{"formula": "P at an Ni site in a-Ni50Zr50", "case": "averaged over the different sites", "xc": "RPBE on r2SCAN geometries", "remark": "the same calculation in r2SCAN missed its lab check; a learned potential made the glass; only 2 sites gave a value; sites were chosen for an easy hop of the host's atom", "activation energy offset from nickel self-diffusion by vacancy hopping (migration energy difference minus vacancy binding energy) [eV]": 0.53}
{"formula": "Nb at an Ni site in a-Ni50Ta50", "case": "averaged over the different sites", "xc": "RPBE on r2SCAN geometries", "remark": "the same calculation in r2SCAN missed its lab check; a learned potential made the glass; some hops end in hardly any well; only 1 site gave a value; sites were chosen for an easy hop of the host's atom", "activation energy offset from nickel self-diffusion by vacancy hopping (migration energy difference minus vacancy binding energy) [eV]": 0.53}